First-principles data

DFT-r2SCAN gives ordered Cs0.5K0.5F in P4/mmm an energy of mixing from CsF and KF in the Fm-3m structure of 64.18 meV/atom.

optB88-vdW gives Cs7KF8 in Fm-3m (remark: doubtful: it includes the strain energy of another functional's geometry) an energy of mixing from CsF and KF in the Fm-3m structure of 17.36 meV/atom.